Calculations on CuCl (copper(I) chloride) [Fm-3m, cubic] with r²SCAN shifted to the HSE06 gap yield a direct-transition absorption coefficient α(589 nm) of 0.00 per μm and an ideal solar conversion efficiency of a 0.5 micron thick PV cell without phonon-assisted absorption of 0.0 %.